Within r2SCAN, Ca2NiAu (Amm2) is found to have an average Bader charge of Ca of 1.34 e, an average Bader charge of Ni of -1.10 e and an average Bader charge of Au of -1.58 e.
Zn2Ga5Sn (Immm) was studied in r2SCAN, where its average Bader charge of Zn equals -0.09 e, its average Bader charge of Ga equals 0.00 e and its average Bader charge of Sn equals 0.18 e.
Within r2SCAN, NiPt6Sn (P4/mmm) is found to have an average Bader charge of Ni of 0.65 e, an average Bader charge of Pt of -0.31 e and an average Bader charge of Sn of 1.24 e.
N2S4O2 (P-1) was studied in r²SCAN+rVV10, where its average Bader charge of N equals -1.47 e, its average Bader charge of S equals 1.37 e and its average Bader charge of O equals -1.27 e.
Within r2SCAN, Ba2Pd4GaSn (P-3m1) is found to have an average Bader charge of Ba of 1.28 e, an average Bader charge of Pd of -0.72 e, an average Bader charge of Ga of 0.15 e and an average Bader charge of Sn of 0.17 e.
ScZn2In (Amm2) was studied in r2SCAN, where its average Bader charge of Sc equals 1.43 e, its average Bader charge of Zn equals -0.42 e and its average Bader charge of In equals -0.59 e.
Within r2SCAN, NdMnSi2 (Cmcm) is found to have an average Bader charge of Nd of 1.46 e, an average Bader charge of Mn of 0.29 e and an average Bader charge of Si of -0.87 e.
Within r2SCAN, PtSeCl (P42/mmc) is found to have an average Bader charge of Pt of 0.34 e, an average Bader charge of Se of 0.07 e and an average Bader charge of Cl of -0.40 e.
RbCdFeCl5 (C2/c) was studied in r²SCAN+U+rVV10, where its average Bader charge of Rb equals 0.87 e, its average Bader charge of Cd equals 1.24 e, its average Bader charge of Fe equals 1.33 e and its average Bader charge of Cl equals -0.69 e.
MgPdPt6 (P4/mmm) was studied in r2SCAN, where its average Bader charge of Mg equals 1.66 e, its average Bader charge of Pd equals 0.18 e and its average Bader charge of Pt equals -0.31 e.
NiCu2Zn5 (I4/mmm) was studied in r2SCAN, where its average Bader charge of Ni equals -0.31 e, its average Bader charge of Cu equals -0.15 e and its average Bader charge of Zn equals 0.12 e.
gillespite-type BaCrSi4O10 was studied in r²SCAN+U, where its average Bader charge of Ba equals 1.69 e, its average Bader charge of Cr equals 1.47 e, its average Bader charge of Si equals 3.35 e and its average Bader charge of O equals -1.66 e.
Ca3GaAs3 (Pnma) was studied in r2SCAN, where its average Bader charge of Ca equals 1.43 e, its average Bader charge of Ga equals 0.53 e and its average Bader charge of As equals -1.60 e.
Y5Pt6 (Cmmm) was studied in r2SCAN, where its average Bader charge of Y equals 1.79 e and its average Bader charge of Pt equals -1.49 e.
Ba2SrZn3F12 (R-3m) was studied in r2SCAN, where its average Bader charge of Ba equals 1.74 e, its average Bader charge of Sr equals 1.74 e, its average Bader charge of Zn equals 1.51 e and its average Bader charge of F equals -0.81 e.
Ca2MnH6 (Fm-3m) was studied in r2SCAN, where its average Bader charge of Ca equals 1.48 e, its average Bader charge of Mn equals 0.57 e and its average Bader charge of H equals -0.59 e.
Within r2SCAN, Ag2Sb3S6 (C2/m) is found to have an average Bader charge of Ag of 0.51 e, an average Bader charge of Sb of 1.29 e and an average Bader charge of S of -0.81 e.
Within r2SCAN, Ti2V3Co (R-3m) is found to have an average Bader charge of Ti of 1.16 e, an average Bader charge of V of -0.17 e and an average Bader charge of Co of -1.81 e.
ZnSnP2O7 (P-1) was studied in r2SCAN, where its average Bader charge of Zn equals 1.46 e, its average Bader charge of Sn equals 1.54 e, its average Bader charge of P equals 3.87 e and its average Bader charge of O equals -1.53 e.
La2PdAu2 (C2/m) was studied in r2SCAN, where its average Bader charge of La equals 1.56 e, its average Bader charge of Pd equals -0.82 e and its average Bader charge of Au equals -1.15 e.
Sc2SnAs (Cmcm) was studied in r2SCAN, where its average Bader charge of Sc equals 1.56 e, its average Bader charge of Sn equals -1.33 e and its average Bader charge of As equals -1.78 e.
Rh2Cm5O12 (C2/m) was studied in r2SCAN, where its average Bader charge of Rh equals 1.62 e, its Bader partial charge averaged over Cm sites equals 2.17 e and its average Bader charge of O equals -1.18 e.
La6AgGa5 (Immm) was studied in r2SCAN, where its average Bader charge of La equals 1.23 e, its average Bader charge of Ag equals -1.06 e and its average Bader charge of Ga equals -1.27 e.
LaIrAs2 (Cmcm) was studied in r2SCAN, where its average Bader charge of La equals 1.63 e, its average Bader charge of Ir equals -0.77 e and its average Bader charge of As equals -0.43 e.